Calculations on TaPd4 (space group I4/m) (keeping the TaNi4 lattice) with r2SCAN yield a mean nearest-neighbour (NN) spacing of 2.537 Å and a mean distance d_avg of the 12 nearest atoms from the Pd site of 2.553 Å.